DFT results

formula & system & method & remark & result \\
\hline
Si0.5Ge0.5(100), with OH on each dimer's Si and H on its Ge, on alternate sides of the row & band of the bend of OH bonded to Si (mixed with the Si-O stretch of OH bonded to Si; 2 modes per cell) at the reacting site after the step O-H* + HfCl4 → O-HfCl3* + HCl, 1.2 nm² cell & r²SCAN+rVV10 & one random arrangement of the alloy; the product may have lower forms & harmonic frequency ω of the band's lowest-frequency mode 787 1/cm; upper end of the band's harmonic frequency range 797 1/cm \\
β-Si3N4(0001) with surface densities of 6.0 nm⁻² for NH2 and 6.0 nm⁻² for NH & band of the umbrella of CH3 bonded to C (6 modes per cell) at the reacting site after the step N-H* + Mo(NtBu)2(NMe2)2 → N-Mo(NtBu)2(NMe2)* + HNMe2, A_cell = 1.5 nm² & r²SCAN+rVV10 & such values missed their lab check in r2SCAN+rVV10; the product may have lower forms & harmonic frequency ω of the band's lowest-frequency mode 1364 1/cm; upper end of the band's harmonic frequency range 1402 1/cm; band position in the harmonic approximation with the electric vector perpendicular to the surface 1376 1/cm; harmonic IR band position for light polarized parallel to the surface 1368 1/cm \\
(101) surface of α-cristobalite SiO2 with 4.9 Q³ silanols/nm² & band of the skeletal bend at CH bonded to two C and Hf (the lower in wavenumber of 2 such; 4 modes per cell) at the reacting site after the step O-H* + HfCp2Cl2 → O-Hf(C5H5)2Cl* + HCl, A_cell = 1.6 nm² & r²SCAN+rVV10 & such values missed their lab check in r2SCAN+rVV10; the product may have lower forms & harmonic frequency ω of the band's lowest-frequency mode 620 1/cm; upper end of the band's harmonic frequency range 639 1/cm \\
Si(110) covered with hydrogen except at the reacting site & band of the rock of SiH3 bonded to Si (2 modes per cell) at the reacting site after the step Si2H6(g) → Si2H5* + H* (at two bonded surface atoms (bare Si and bare Ge)), A_cell = 1.3 nm² & r²SCAN+rVV10 & the product may have lower forms & harmonic frequency ω of the band's lowest-frequency mode 505 1/cm; upper end of the band's harmonic frequency range 518 1/cm; band position in the harmonic approximation with the electric vector perpendicular to the surface 505 1/cm; harmonic IR band position for light polarized parallel to the surface 511 1/cm \\